ordered HfGe0.5Si0.5O4 (I-4) (+1% (001) biaxial strain) was studied in SCAN (remark: doubtful), where its harmonic mean of the directional hole effective masses equals 1.511 m₀.